cubic ReO3 (Pm-3m) was studied in AM05 (remark: doubtful), where its density of states within about 0.2 eV of the Fermi energy equals 0.213 states/eV per atom.
B2 YZn (Pm-3m) (+2% biaxial strain in the (001) plane) was studied in r²SCAN, where its density of states within about 0.2 eV of the Fermi energy equals 0.887 states/eV per atom, its average electron speed at the Fermi level equals 3.821 10⁵ m/s, its free-carrier plasma energy averaged over all directions equals 4.462 eV, its in-plane Drude plasma frequency equals 4.539 eV, its unscreened plasma frequency along c equals 4.306 eV and its ρ_0λ averaged over transport directions equals 11.53 10⁻¹⁶ Ω m².